Compound; Space group; Functional; Result
HgIn2O4; Fd-3m; the study of doping limits (r2SCAN+rVV10, against HSE06's band edges); "p-type doping limit relative to the valence band maximum 1.92 eV; n-type doping limit (E_CBM − EF) -1.44 eV"
Nb₃GaSi₅; P3₁21; r²SCAN; "minimum plasma energy ħω_p over all directions 2.83 eV; maximum plasma frequency over all directions 3.66 eV; plasma frequency along the a axis 2.83 eV; intraband plasma frequency for b-axis polarisation 2.83 eV; Drude plasma frequency for E ∥ c 3.66 eV; vF (rms) 5.41 10⁵ m/s"
CsCuMoS4; I-4; HSE06; "calculated minimum vertical gap between the valence and conduction bands 2.56 eV; calculated Eg (with SOC) 2.17 eV"
CsMo2O4F5; C2/c; HSE06+D3; "calculated minimum vertical gap between the valence and conduction bands 4.89 eV; calculated Eg (with SOC) 4.87 eV; mass density 3.93 g cm⁻³; decomposition energy (negative if stable) 43 meV/atom"